Formula	Space group	Functional	Result
tetragonal TmCu₂Si₂	I4/mmm, no. 139	r2SCAN	average atomic basin volume of thulium from Bader analysis 14.9 Å^3; average atomic basin volume of copper from Bader analysis 13.7 Å^3; average atomic basin volume of silicon from Bader analysis 16.9 Å^3
rhombohedral Rb₄Y₃PaSe₈	R-3m, no. 166	r²SCAN+rVV10	average atomic basin volume of rubidium from Bader analysis 28.1 Å^3; average atomic basin volume of yttrium from Bader analysis 15.7 Å^3; average atomic basin volume of protactinium from Bader analysis 22.5 Å^3; average atomic basin volume of selenium from Bader analysis 38.1 Å^3
cubic Sr₃BiP	Pm-3m, no. 221	r²SCAN+rVV10	average atomic basin volume of strontium from Bader analysis 23.4 Å^3; average atomic basin volume of bismuth from Bader analysis 78.9 Å^3; average atomic basin volume of phosphorus from Bader analysis 39.2 Å^3
ScZrAgIn	F-43m	r2SCAN	average atomic basin volume of scandium from Bader analysis 12.6 Å^3; average atomic basin volume of zirconium from Bader analysis 18.4 Å^3; average atomic basin volume of silver from Bader analysis 25.1 Å^3; average atomic basin volume of indium from Bader analysis 29.1 Å^3
rhombohedral NaAmS₂	R-3m, no. 166	r2SCAN	average atomic basin volume of sodium from Bader analysis 9.5 Å^3; average atomic basin volume of americium from Bader analysis 20.1 Å^3; average atomic basin volume of sulfur from Bader analysis 32.5 Å^3
cubic Mg₂AuGa	Fm-3m, no. 225	r2SCAN	average atomic basin volume of magnesium from Bader analysis 6.0 Å^3; average atomic basin volume of gold from Bader analysis 33.4 Å^3; average atomic basin volume of gallium from Bader analysis 26.2 Å^3
monoclinic Li₂CaThS₄	P2/m, no. 10	r2SCAN	average atomic basin volume of lithium from Bader analysis 4.1 Å^3; average atomic basin volume of calcium from Bader analysis 13.1 Å^3; average atomic basin volume of thorium from Bader analysis 20.4 Å^3; average atomic basin volume of sulfur from Bader analysis 33.1 Å^3
orthorhombic lithium peroxide (Li₂O₂)	Pnma, no. 62	r2SCAN	average atomic basin volume of lithium from Bader analysis 2.8 Å^3; average atomic basin volume of oxygen from Bader analysis 13.3 Å^3
tetragonal Y₂MgPt₃Si₄	P-4m2, no. 115	r2SCAN	average atomic basin volume of yttrium from Bader analysis 15.2 Å^3; average atomic basin volume of magnesium from Bader analysis 5.4 Å^3; average atomic basin volume of platinum from Bader analysis 26.3 Å^3; average atomic basin volume of silicon from Bader analysis 15.3 Å^3
orthorhombic CaAgAuGa₂	Imm2, no. 44	r2SCAN	average atomic basin volume of calcium from Bader analysis 14.6 Å^3; average atomic basin volume of silver from Bader analysis 21.5 Å^3; average atomic basin volume of gold from Bader analysis 28.1 Å^3; average atomic basin volume of gallium from Bader analysis 19.2 Å^3
hexagonal ZrCo₃Si₂	P6/mmm, no. 191	r2SCAN	average atomic basin volume of zirconium from Bader analysis 13.4 Å^3; average atomic basin volume of cobalt from Bader analysis 12.9 Å^3; average atomic basin volume of silicon from Bader analysis 11.6 Å^3
monoclinic C₃H₅N₅O₂	C2/c, no. 15	r²SCAN+rVV10	average atomic basin volume of carbon from Bader analysis 6.0 Å^3; average atomic basin volume of hydrogen from Bader analysis 3.6 Å^3; average atomic basin volume of oxygen from Bader analysis 17.5 Å^3; average atomic basin volume of nitrogen from Bader analysis 13.2 Å^3